First-principles data

Formula, Symmetry, Case, Method, Remark, Result
a-InGaZnO (In:Ga:Zn = 3:1:2), -, "In atom (bonded to 6 O; to 5 O without the defect; 3.86 Å from the defect) at interstitial H (charge +1; as a hydroxyl; nearest metals Zn at 2.3 Å, Zn at 2.3 Å, Zn at 2.5 Å, In at 2.6 Å and In at 2.7 Å)", r²SCAN, "such values missed their lab check, which had only other elements; a learned potential made the glass; the sign means little, as η is near 1", ¹¹⁵In NQCC (C_Q) 124 MHz; η (EFG) 0.96
the second intermediate in the aqueous cleavage of the Si-N bond of Si(NH2)3-NHSi(NH2)3 (a cluster model of silicon nitride) by acid hydrolysis with H3O⁺, -, "3 further explicit waters, etchant at 1 mol/L, associative path; at this point: adduct", ωB97M-V/SMD//B3LYP-D4, -, Wiberg bond index of the Si–N bond to the leaving group 0.70; IAO partial charge of the central Si 1.73 e; IAO charge q(N) of the leaving atom -1.18 e; Wiberg bond order of the new Si–O bond 0.60
the reaction CH3NH2* → CH3* + NH2* on Ni/Si-terminated NiSi(010) (axes b < a < c), -, -, harmonic transition-state theory on r2SCAN+rVV10//rev-vdW-DF2, the same calculation in rev-vdW-DF2 missed its lab check on barriers, "base-10 logarithm of the forward reaction rate constant in s⁻¹ at 200 °C -7.4; base-10 logarithm of the forward reaction rate constant in s⁻¹ at 300 °C -3.7; base-10 logarithm of the forward reaction rate constant in s⁻¹ at 400 °C -1.1; log10 of the reverse rate constant in s⁻¹ at 300 °C, per site at unit coverages -13.0; log10 of the reaction probability per gas-surface collision at 300 °C -6.9"
free-standing (001) slab of polar orthorhombic (Pca21) Hf0.5Zr0.5O2 with 6 cation layers, -, "polar axis c, Hf and Zr in alternate planes, with 2 × (OH⁻ added on the positive face and H⁺ added on the negative face) per 26 Å² cell, faces named by its polarization as cut", r2SCAN on r2SCAN+rVV10 geometries, "not checked against measurements; the film left that phase as it relaxed, and what it became depends on the search", "slab energy in excess of the bulk crystal and free H2O at 0 K, divided by the total area of both surfaces 0.261 J/m^2; energy above the monoclinic bulk (space group P21/c), with H2O referenced to the free molecule at 0 K 127.0 meV per cation"
tungsten (W), Im-3m, "1/2⟨111⟩ screw dislocation, b = 1/2⟨111⟩, line direction ⟨111⟩, dislocation dipole array with core separation 24 Å", r2SCAN on PBEsol geometries, not checked against measurements, E/L (core + elastic) 1.592 eV/Å
"ZrCl4/NiAl(110), clean surface", -, 1.08 intact molecules per nm², r2SCAN+rVV10, -, "shortest interfacial Cl-Al bond, adsorbate Cl to substrate Al 2.54 Å; shortest interfacial Zr-Ni bond, adsorbate Zr to substrate Ni 2.38 Å; maximum change in Zr–Cl bond length upon adsorption 0.165 Å"
gas-phase reaction Fe(dmae)3 → Fe(dmae)2 + dmae, -, dmae: 2-dimethylaminoethoxo, PBE0-D3(BJ), not checked against measurements; a ground state's spin is unsure, enthalpy of bond dissociation at 298 K 244.6 kJ/mol; ΔS_rxn at 298 K and 1 bar 214 J/(mol K)
the gas-phase dissociative electron attachment e⁻ + TiCl2Br → TiCl2 + Br⁻, -, -, CCSD(T)//ωB97X-D3(BJ), not checked against measurements, thermochemical onset at 0 K 0.62 eV
an extra Mo atom in amorphous HfSiO4, -, "charge +2, mean over cells", HSE06 on r2SCAN geometries, not checked against measurements; a learned potential made the glass, barrier to diffuse 10 Å from its lowest-energy site 2.48 eV
gas-phase reaction SnH3(nPr) → SnH4 + propene, -, -, PBE0-D3(BJ), not checked against measurements, one-step enthalpy of the transition state relative to the reactants at 298 K 320.2 kJ/mol; one-step entropy change on activation at 298 K and 1 bar -1 J/(mol K)
interstitial F at the coincidence interface of Al-terminated θ-CuAl2(001) with TiN(001), -, "0.72 nm² of interface per solute atom, surface cell ratio 1:4, relative rotation 0°, residual TiN strain 0.3% / 0.3%", r²SCAN, "not checked against measurements; an idealized interface, with no sites tried inside the TiN", surface segregation energy of an interstitial solute from bulk CuAl2 onto the TiN fracture surface (< 0 when bound) -1.38 eV
low-density a-InGaZnO4 model with ρ = 4.75 g·cm⁻³, -, "O atom (bonded to 3 In and 1 Zn; to 2 In and 1 Zn without the defect; 3.44 Å from the defect) at interstitial H (charge +1; as a hydroxyl; nearest metals In at 2.6 Å, In at 2.6 Å, Ga at 2.8 Å, Zn at 3.4 Å and In at 3.5 Å)", r²SCAN, "such values missed their lab check; a learned potential made the glass; the sign means little, as η is near 1", ¹⁷O C_Q 2.41 MHz; η (EFG) 0.94
gas-phase dissociative electron attachment e⁻ + Ru(EtCp)(dmpd) → Ru(EtCp)⁻ + dmpd, -, "dmpd: 2,4-dimethylpentadienyl", B2GP-PLYP-D3(BJ)//ωB97X-D3(BJ), not checked against measurements; a ground state's spin is unsure; spin-contaminated, thermochemical onset at 0 K 5.22 eV
Si–Ge bond cleavage in SiH3-GeH3 (a cluster model of SiGe) by OH⁻ in aqueous solution, -, "3 additional explicit water molecules, 1 M etchant, associative mechanism", ωB97M-V/SMD//B3LYP-D4, "this method missed its lab check; no saddle was found, so a constrained structure stands in for it; in ωB97M-V/SMD it lies below a neighboring minimum, so is no barrier from that side", Gibbs free energy of TS2 (Si–Ge bond cleavage) relative to the separated reactants at 25 °C 18.4 kJ/mol
silicon (Si), Fd-3m, "ordered alloy with Al on 1 of 16 Si sites, neutral Si15Al supercell, space group F-43m, (111)[11-2] shear, all other stress components relaxed", r²SCAN, -, strain perpendicular to the slip plane at a shear strain of 42% -1.9 %
wurtzite GaN co-doped with Zn (16.7% of cation sites) and Hf (16.7% of cation sites), -, "(0001) film, -2% biaxial strain, one Ga32Zn8Hf8N48 SQS, single-domain", r²SCAN, not checked against measurements, "e33 0.86 C/m2; e31 -0.62 C/m2; e15 -0.36 C/m2; piezoelectric stress constant e31,f of a clamped thin film -0.94 C/m2"